crystal  space group  case  theory  remark  substitution energy [eV]
CuInPd6  P4/mmm  Pt substitutional on Pd (PtPd) (next to 2 Cu, 2 In and 8 Pd), 1 in 24  PET-MAD-S 1.6 (machine-learned potential)  -  -0.08
O5SiTiZn  Cc  Bi substitutional on Si (BiSi), 1 in 4  r²SCAN+D3(BJ)  doubtful: it includes the strain energy of another functional's geometry  7.77
ordered Sn0.5Ge0.1875Si0.3125  Pm  As substitutional on Sn (AsSn) (site 2 of 8), 1 in 16  hybrid DFT (HSE06)  -  0.16
barium tungsten oxide  C2/c  Se substitutional on W (SeW), 1 in 4  DFT (PBEsol)  -  5.68
elemental silicon-III  -  vanadium on a lattice site, 1 in 64  DFT (PBEsol)  doubtful  1.33
beta-lanthanum disulphide  -  O substitutional on S (OS) (site 2 of 3), 1 in 32  DFT (PBEsol)  -  -0.80
Al5La3Ni  P31m  Sn substitutional on Al (SnAl) (9-fold site), 1 in 15  DFT (r2SCAN)  -  -0.74
InO8V2Y  I-4m2  Mo substitutional on vanadium (Mo_V) (site 2 of 2), 1 in 8  DFT-LDA  doubtful: it includes the strain energy of another functional's geometry  2.62
Ag  Fm-3m  Pb substituting for Ag, 1 in 27  r²SCAN+SOC  doubtful  0.36
MoSi2-type AlAu2  -  Pd substitutional on Al (PdAl), 1 in 9  DFT (PBEsol)  -  0.82
As4Se3  R-3m  Pb substituting for As (3-fold site), 1 in 28  PET-OMat-S (machine-learned potential)  doubtful: it includes the strain energy of another functional's geometry  0.06
Au2Nb  Cmcm  Li substitutional on Au (LiAu), 1 in 24  vdW-DF  doubtful: it includes the strain energy of another functional's geometry  -0.12
CaLa2Zn3  P4/mmm  Ag substitutional on Zn (AgZn) (next to 4 Ca and 4 La), 1 in 12  hybrid DFT (HSE06)  -  -0.07
WAl4  Cm  In substituting for Al (site 2 of 7), 1 in 24  r²SCAN+SOC  doubtful: it includes the strain energy of another functional's geometry  1.05
Ta3Mn  P4/mmm  V substituting for Ta (13-fold site), 1 in 24  DFT (r2SCAN)  -  0.28
In2Ga2BAs5  Cm  Ge substituting for As (site 2 of 5), 1 in 15  vdW-DF3-opt1  doubtful: it includes the strain energy of another functional's geometry  0.75